Computed values

CuAl [C2/m], substitutional Ni impurity at the Al site (NiAl), the 4i Al site whose nearest neighbor is Cu at 2.43 Å, cell with β = 125° by r²SCAN + defect scattering theory (remark: not checked against measurements) -> Tr(Δρ0)/(3c) (c → 0) 7.30 μΩ cm per at.%, a-axis residual resistivity per atomic percent in the dilute limit 8.37 μΩ cm per at.%, Δρ0,b/c in the dilute limit 5.81 μΩ cm per at.%, residual resistivity increase per at.% of defects along [001], dilute limit 6.81 μΩ cm per at.%
bare Ru(0001), reaction RuO4 → RuO3* + O* at a full inhibitor layer of trichloro(propyl)silane (bound by Si(nPr)Cl3 → SiC3H7Cl* + 2 Cl*; 1.3 per nm²), less one molecule per cell,, 1.57 nm² cell, gas at 10 Pa by transition-state theory on rev-vdW-DF2//r²SCAN+rVV10 (remark: not checked against measurements; from a constrained structure, not a true saddle; its electronic state is in doubt; with estimated vibrations) -> log10 of the site-normalized net reaction rate in s⁻¹ at 150 °C, with competing channels neglected 4.3, log10 of the site-normalized net reaction rate in s⁻¹ at 250 °C, with competing channels neglected 4.2, log10 of the site-normalized net reaction rate in s⁻¹ at 350 °C, with competing channels neglected 4.1